In-Ga-Zn oxide (amorphous, 2:1:1 metal atomic ratio), O atom (bonded to 4 In; 3.23 Å from the defect) at an O vacancy holding one H (charge +1; as H on metal; the missing O was bonded to 1 In, 2 Ga and 1 Zn; nearest metals Ga at 1.8 Å, Zn at 1.8 Å, In at 2.2 Å, Ga at 2.9 Å and In at 3.7 Å) by r2SCAN (remark: not checked against measurements; a learned potential made the glass; without the cell's charged background, about 0.2 eV higher per unit of positive charge; with the core hole its sign may differ) -> initial-state ΔBE(O 1s) vs. the O mean in the defect-free film 0.12 eV, O 1s binding energy shift in the initial-state approximation, relative to the same atom without the defect -0.14 eV
amorphous InGaO_x (In/Ga = 1/5), O atom (bonded to 3 Ga; 2.68 Å from the defect) at an O vacancy with two H 3.9 and 4.1 Å away (charge 0; as two H on metals; the missing O was bonded to 3 Ga; the metals nearest to the vacant site are Ga at 2.1 Å, Ga at 2.1 Å, Ga at 2.8 Å, Ga at 2.9 Å and Ga at 2.9 Å) by r2SCAN (remark: not checked against measurements; a learned potential made the glass; includes a lasting rearrangement of the glass; with the core hole its sign may differ) -> initial-state ΔBE(O 1s) vs. the O mean in the defect-free film 0.20 eV, O 1s binding energy shift in the initial-state approximation, relative to the same atom without the defect 0.26 eV
clean (11$\bar{2}$0) surface of InN, reaction In(CH3)3(g) → In(CH3)2* + CH3* (dissociative adsorption; In(CH3)2 goes to the N atom and CH3 to the In atom) at two bonded surface atoms (bare In and bare N), 1.40 nm² supercell by r²SCAN+rVV10 -> In-N internuclear distance across the new bond in the optimized product structure 2.12 Å, C-In internuclear distance across the new bond in the optimized product structure 2.17 Å
wurtzite AlN, aluminum-site nickel (Ni$_\text{Al}$), spin-1/2 center with charge -2, near-Cs symmetry by HSE06 -> total net spin on aluminum atoms -0.01 electrons, total net spin on nitrogen atoms 0.04 electrons, total net spin on nickel atoms 0.98 electrons